Simulation summary

[r2SCAN] ZrTa3C4 (C2/m, monoclinic), +1% biaxial strain in the (001) plane, other dimensions held: electronic DOS in a window of about ±0.4 eV centered on the Fermi energy = 0.282 states/eV per atom, energy difference ΔE with respect to the unstrained lattice = 5.372 meV per atom, mean in-plane normal stress in the tension-positive convention = 7.378 GPa
[r2SCAN] RuCo2NiSi8 (C2/m), -1% biaxial strain in the (100) plane: electronic DOS in a window of about ±0.4 eV centered on the Fermi energy = 0.328 states/eV per atom, energy difference ΔE with respect to the unstrained lattice = 2.475 meV per atom, mean in-plane normal stress in the tension-positive convention = -3.107 GPa
[PBEsol] Pt3NiGe2Si2 (Pm, monoclinic): electronic DOS in a window of about ±0.4 eV centered on the Fermi energy = 0.288 states/eV per atom
[r2SCAN] W3ReS4Se4 (P3m1): electronic DOS in a window of about ±0.4 eV centered on the Fermi energy = 0.229 states/eV per atom